formula; theory; remark; energy relative to the free atom (at the transition state for passing through) [eV]
one Na atom on free-standing graphene with a single C vacancy, at 2% biaxial tension; HSE06+rVV10 on r2SCAN+rVV10 geometries; "the same calculation in r2SCAN+rVV10 missed its lab check; the saddle is unconfirmed"; 2.73
one Rh atom on a free-standing pristine ZrS₂ monolayer with the octahedral 1T structure; HSE06+rVV10 on r2SCAN+rVV10 geometries; "the same calculation in r2SCAN+rVV10 missed its lab check; may not be converged"; -1.65
one Nb atom on free-standing monolayer 1T-HfSe2 with one Se vacancy in the upper face; RPBE on r2SCAN+rVV10 geometries; "the same calculation in r2SCAN+rVV10 missed its lab check; may not be converged"; -2.35
one Mo atom on free-standing pristine monolayer WSe₂ in the 1H phase, under 6% biaxial tension; HSE06+rVV10 on r2SCAN+rVV10 geometries; "the same calculation in r2SCAN+rVV10 missed its lab check; may not be converged"; -1.17